{"compound": "surface reaction W(CO)₅_ads → W(CO)₄_ads + CO_ads over W(110)", "method": "harmonic transition-state theory on RPBE//rev-vdW-DF2", "decadic logarithm of the forward rate coefficient in s⁻¹ at 200 °C": 12.0, "decadic logarithm of the forward rate coefficient in s⁻¹ at 300 °C": 12.1, "decadic logarithm of the forward rate coefficient in s⁻¹ at 400 °C": 12.2, "log10 of the reverse reaction rate per site in s⁻¹ at unit coverages and 300 °C": 11.3}
{"compound": "the reaction N(CH3)3* → CH3N(CH2)CH3* + H* on Cu(111)", "method": "optB88-vdW//rev-vdW-DF2", "remark": "not checked against measurements", "ΔE of reaction with adsorbates at infinite separation [eV]": 0.81}
{"compound": "a-InGaZnO₄ (cooling rate 270 K/ps)", "system": "O atom (bonded to 2 In and 1 Ga; 3.08 Å from the defect) at an O vacancy (charge +2; the missing O was bonded to 1 In, 1 Ga and 2 Zn; nearest metals In at 2.4 Å, Zn at 2.4 Å, Ga at 2.6 Å, Zn at 3.0 Å and Zn at 3.2 Å)", "method": "LAK on r²SCAN geometries", "remark": "such values missed their lab check; a learned potential made the glass", "C_Q (e²qQ/h) of ¹⁷O [MHz]": 4.48}
{"compound": "[Rh(OH)₃(H₂O)₃] = [Rh(OH)₄(H₂O)₂]⁻ + H⁺ in aqueous solution", "method": "r²SCAN-D4/SMD//B3LYP-D4 with 12 explicit outer waters", "remark": "the same calculation in ωB97M-V/SMD missed its lab check; the method's mean absolute error on like measurements is 2.6 log units", "−log Ka at 25 °C": 7.0}
{"compound": "aluminum nitride", "space_group": "P6₃mc, #186", "system": "substitutional Mg on the Al site at the (112̄0) prismatic stacking fault, with a shift of 1/2[1-101], charge -1", "method": "r2SCAN", "Bader charge of Mg at the site nearest the fault plane [e]": 1.69, "nearest-neighbour distance of Mg at the site closest to the fault plane [Å]": 1.987, "magnesium Bader net charge away from the fault (bulk-like site) [e]": 1.69, "nearest-neighbor distance of Mg far from the fault [Å]": 2.023}
{"compound": "θ-Al2O3", "space_group": "C2/m", "system": "vacancy of O, charge +1, spin 1/2, on the O site with 3 Al at a mean 1.83 Å, about Cs symmetry, nucleus: O with 4 Al at 1.77 to 1.99 Å, 1.77 Å from the atom with the most spin", "method": "HSE06", "remark": "this charge is never the stable one", "oxygen-17 hyperfine interaction tensor eigenvalue closest to zero [MHz]": -11.7, "¹⁷O principal hyperfine coupling constant (middle by magnitude) [MHz]": -11.9, "principal component of A(¹⁷O) with the largest absolute value [MHz]": -20.9, "A_iso^core(¹⁷O) [MHz]": 2.01}
{"compound": "[Hf(C₄H₃O₆)(OH)₃(H₂O)]²⁻ in aqueous solution", "system": "distorted octahedral, singlet, ligand bound by 1 alcohol O and 1 carboxyl O, protonated at alcohol O; ligand, in any protonation state: L-tartrate", "method": "B3LYP-D4/C-PCM with no outer waters", "length of the O–H bond to the most positive H atom [Å]": 0.969, "ZPE [kJ mol⁻¹]": 366.8, "Hf coordination number": 6}
{"compound": "Al(CH3CH(CH2)CH3)2(CH3) adsorbed on Al-terminated γ-TiAl(110)", "method": "rev-vdW-DF2", "shortest aluminum-aluminum bond from adsorbate to surface [Å]": 2.69, "d_min(Al–Ti), adsorbate Al to surface Ti [Å]": 2.98, "d_min(C–Al), adsorbate C to surface Al [Å]": 2.21, "maximum Al–C bond distance in the adsorbate [Å]": 2.21, "r_max(C–C), adsorbate-internal bonds [Å]": 1.55}
{"compound": "densified glassy SiO₂", "system": "one CH4 molecule, at one cell's bottleneck, in a ring of 8 Si and 8 O atoms, centred 1.65 Å from the nearest atom of the undisturbed glass, closest contact H to O 1.94 Å", "method": "PBE0-D3(BJ) on r²SCAN+rVV10 geometries", "remark": "not checked against measurements; the glass is a bond-switching model", "overall permeation barrier along the optimal minimum-energy path (MEP) through the glass, referenced to the isolated gas species [eV]": 2.45, "ETS − E_min for diffusion (TS: highest point of the easiest path through the glass, min: lowest-energy site) [eV]": 2.58}
{"compound": "Ti at the Rh(111)/Ti-terminated TiN(111) coincidence interface", "system": "substituting on the most open Rh site, one solute atom per 1.00 nm², matched at 16:13 surface cells, rotated by 13.9°, TiN strained by -0.4% and -0.4%", "method": "r2SCAN", "remark": "not checked against measurements; an idealized interface, with no sites tried inside the TiN", "E_seg relative to a substitutional site in bulk Rh (negative if bound) [eV]": 1.45}
{"compound": "step Ti(CH₃)* + H* → Ti* + CH₄* on the N/Ti-terminated TiN(100) surface", "method": "rev-vdW-DF2", "remark": "the saddle is only one stage's, and another may be higher; DFT didn't follow the whole path", "TS Ti···C distance (bond cleavage) [Å]": 2.12, "TS C···H distance (bond formation) [Å]": 1.49, "magnitude of the TS imaginary frequency with the slab atoms held fixed [cm^-1]": 1018, "net QTAIM charge on the adsorbate in the transition state [e]": 0.35, "zero-point energy correction to the forward activation energy [eV]": 0.02}
{"compound": "the gas-phase reaction GeH3(iPr) → GeH2 + C3H8", "method": "ωB97M(2)//PBE0-D3(BJ)", "remark": "the same calculation in ωB97M-V missed its lab check", "enthalpy of activation at 298 K (one step) [kJ mol⁻¹]": 254.2}
{"compound": "electron-impact fragmentation of GaH₂(OH) gas into the positive ion GaH₂⁺ and the negative ion OH⁻", "method": "PBE0-D3(BJ)//ωB97X-D3(BJ)", "remark": "not checked against measurements", "thermochemical reaction threshold ΔE(0 K) [eV]": 9.90}
{"compound": "Al(C₂H₅)₂(CH₃O) on Al-terminated Al₃Ta(110)", "method": "r²SCAN+rVV10//rev-vdW-DF2", "remark": "the same calculation in rev-vdW-DF2 missed its lab check; some starts fell apart, so it may be short-lived", "adsorption energy, with more negative values meaning stronger binding [eV]": -2.39, "ΔE_form (ref. Al(s), CH₄(g), H₂O(g), H₂(g)) [eV]": 1.31}
{"compound": "Mo(110) with half a monolayer of O adsorbed at three-fold hollows in a (2×1) pattern", "system": "C atom (bonded to 2 O and C) of intact adsorbed acetic acid, coverage 0.89 per nm²", "method": "r²SCAN ΔSCF on r²SCAN+rVV10 geometries", "C 1s core-level binding energy relative to EF (calibrated against one experimental peak) [eV]": 287.67}
{"compound": "pristine (1̄11) facet of m-HfO₂", "system": "surface Hf atom (bonded to 6 O, and to Cl of the adsorbate; 0.9 Å below the adsorbate-free surface's top heavy atom; one of 2 alike) beside intact adsorbed SiCl4, coverage 0.76 per nm²", "method": "r²SCAN on r²SCAN+rVV10 geometries", "remark": "at best metastable, as a reacted form is lower", "ground-state QTAIM charge of Hf [e]": 2.65, "Q_Bader of Hf (final state, incl. core-hole charge) [e]": 2.77}